Calculated properties

[r2SCAN+rVV10] CHF3/Si(100)-p(2×2), clean surface with buckled dimers, non-dissociative adsorption, θ = 0.85 nm⁻²: shortest nonbonded distance from adsorbate F to surface Si = 3.39 Å, largest change in C-F bond length on adsorption = 0.007 Å, largest change in C-H bond length on adsorption = -0.001 Å
[r2SCAN+rVV10] SF6 on the silanol-free α-quartz SiO2(0001) surface terminated by Si–O–Si bridges, non-dissociative adsorption, θ = 0.70 nm⁻²: shortest nonbonded distance from adsorbate F to surface Si = 3.28 Å, largest change in S-F bond length on adsorption = -0.003 Å